Computed values

BaPdCuIn [R3m]; r2SCAN; ħω_p (intraband, unscreened) 4.99 eV; minimum unscreened plasma energy over polarizations 2.41 eV; energy of the lowest plasmon mode 9.08 eV; LSPR quality factor −ε′/ε″ (λ = 633 nm) 0.43; fraction of incident sunlight absorbed by an opaque specimen 40 %; visible light transmittance of a 10 nm film 48 %